monoclinic RuP3O9 [#15] by r2SCAN => highest mode slope 2.5 cm-1/GPa, highest mode Gruneisen parameter 0.14, least Gruneisen parameter of modes from 50 cm-1 -0.6, bulk modulus 70 GPa
orthorhombic MgSnN2 [#33] by r²SCAN+SOC => undoped Seebeck coefficient (900 K) -729 μV/K
tetragonal LaCuOS [#129], electron transport by HSE06+SOC => Seebeck coefficient at 600 K (doping 1e+18 per cm³) -554 μV/K, Seebeck coefficient at 600 K (doping 1e+19 per cm³) -357 μV/K, Seebeck coefficient at 600 K (doping 1e+20 per cm³) -169 μV/K, Seebeck coefficient at 600 K (doping 1e+21 per cm³) -76 μV/K
CsCl-type HfRu by r2SCAN => resistivity at 300 K 5.6 μΩ cm
tetragonal MgInAlSe4 [#82] by r²SCAN+rVV10 and r²SCAN (remark: signs depend on the cell's orientation) => piezoelectric strain coefficient (d14) 7.8 pC/N, piezoelectric strain coefficient (d15) 0.4 pC/N, piezoelectric strain coefficient (d31) 0.6 pC/N, piezoelectric strain coefficient (d36) 10.6 pC/N
orthorhombic Sc3AlO6 [#36], at 600 K by r2SCAN => lattice thermal conductivity 2.8 W/(m K), isotopically pure lattice thermal conductivity 2.8 W/(m K), lattice thermal conductivity in 100 nm grains 2.6 W/(m K), lattice thermal diffusivity 0.82 mm²/s, isochoric heat capacity 3.48 MJ/(m³ K), heat capacity weighted anharmonic linewidth percent of frequency 5.1
trigonal SrNi2F6 [#162] by r²SCAN+U and HSE06 => electronic permittivity 2.17, ionic permittivity 3.62, refractive index 1.47, birefringence 0.027, reflectance below the gap 0.037, electronic polarisability 8.36 Å³ per formula unit
K2Zn2Si8O19 [C2] by r2SCAN => vibrational free energy (50 K) 91 meV/atom, vibrational free energy (100 K) 90 meV/atom, vibrational free energy (200 K) 81 meV/atom, vibrational free energy (298 K) 66 meV/atom, vibrational free energy (600 K) -10 meV/atom, vibrational free energy (1000 K) -163 meV/atom
Hf2N2S [Immm] by r2SCAN => volume 16.6 Å³/atom
monoclinic YPaS4 [#12], at 600 K by r²SCAN+rVV10 => frequency below which heat is carried (50%) 42 cm-1, frequency below which heat is carried (90%) 124 cm-1
orthorhombic KHo2CuSe4 [#63] by r²SCAN+rVV10 and r²SCAN => strongest infrared line 164 cm-1, strongest infrared line's intensity 300 km/mol, total infrared intensity 1649 km/mol, highest polar longitudinal frequency 221 cm-1
orthorhombic ZnBeSe2 [#31] by r2SCAN => highest phonon frequency 522 cm-1, highest longitudinal phonon frequency at gamma 520 cm-1, mean phonon frequency 231 cm-1, Debye temperature of the mean phonon frequency 442 K, widest phonon gap 129 cm-1, zero point energy 42.9 meV/atom
orthorhombic ZnCo3F8 [#21], at 300 K by r²SCAN+U => lattice thermal conductivity (a) 4.4 W/(m K), lattice thermal conductivity (b) 4.8 W/(m K), lattice thermal conductivity (c) 3.6 W/(m K)
PrTeCl [P4/nmm], at 600 K by r²SCAN+rVV10 => frequency below which heat is carried in 100 nm grains (50%) 74 cm-1, frequency below which heat is carried in 100 nm grains (90%) 194 cm-1
K3Si(NO3)F6 [P63/mmc] by r2SCAN => rms displacement at 298 K (K, c) 0.163 Å, rms displacement at 298 K (K, perpendicular to c) 0.136 Å, rms displacement at 298 K (Si, c) 0.114 Å, rms displacement at 298 K (Si, perpendicular to c) 0.116 Å, rms displacement at 298 K (N, c) 0.128 Å, rms displacement at 298 K (N, perpendicular to c) 0.125 Å
monoclinic AuInS [#14], p-type transport by r²SCAN+SOC (remark: The undoped crystal's own electrons and holes change the coefficient by 10 μV/K or more up to 10¹⁸ per cm³ at 900 K, and the second set's often at heavier doping and lower temperature too. Those values hang on the gap, and on giving electrons and holes the same relaxation time. r2SCAN usually makes a gap too narrow. HSE06 gives these bands a gap of 1.37 eV) => Seebeck coefficient at 300 K (doping 1e+18 per cm³) 505 μV/K, Seebeck coefficient at 300 K (doping 1e+19 per cm³) 311 μV/K, Seebeck coefficient at 300 K (doping 1e+20 per cm³) 151 μV/K, Seebeck coefficient at 300 K (doping 1e+21 per cm³) 60 μV/K
hexagonal SrGaGe [#194] by r2SCAN => superconducting gap 0.55 meV, gap spread 38 %, London penetration depth 91 nm, coherence length 100 nm, Sommerfeld coefficient with phonon enhancement 4.2 mJ/(K² mol of formula units), states of both spins at Fermi level 0.34 per eV per atom
Mg3ZnSe4 [P-43m], holes by HSE06+SOC => Seebeck coefficient at 300 K (doping 1e+18 per cm³) 569 μV/K, Seebeck coefficient at 300 K (doping 1e+19 per cm³) 372 μV/K, Seebeck coefficient at 300 K (doping 1e+20 per cm³) 187 μV/K, Seebeck coefficient at 300 K (doping 1e+21 per cm³) 64 μV/K
tetragonal Sc5SiS4 [#87] by r2SCAN => vibrational free energy (50 K) 43 meV/atom, vibrational free energy (100 K) 41 meV/atom, vibrational free energy (200 K) 29 meV/atom, vibrational free energy (298 K) 7 meV/atom, vibrational free energy (600 K) -100 meV/atom, vibrational free energy (1000 K) -302 meV/atom
tetragonal ZnGaAlSe4 [#82] by r2SCAN => elastic constant (C11) 65.1 GPa, elastic constant (C12) 30.5 GPa, elastic constant (C13) 34.8 GPa, elastic constant (C33) 70.8 GPa, elastic constant (C44) 38.2 GPa, elastic constant (C66) 36.9 GPa
tetragonal KCoO2 [#129] by r²SCAN+U and HSE06 => highest polar longitudinal frequency 792 cm-1
orthorhombic Ti2Ge3Si [#51] by r2SCAN => zero point swelling 0.55 % of volume, volume at 300 K 15.79 Å³/atom, density at 300 K 5.99 g/cm³, static bulk modulus 116 GPa, bulk modulus at 0 K 114 GPa, bulk modulus at 300 K 111 GPa
Li(O2)4 [R-3m] by r2SCAN => mean phonon frequency (Li) 278 cm-1, mean phonon frequency (O) 368 cm-1
orthorhombic Ca3MgO4 [#65] by r2SCAN => strongest infrared line 235 cm-1, strongest infrared line's intensity 955 km/mol, total infrared intensity 5510 km/mol, highest polar longitudinal frequency 608 cm-1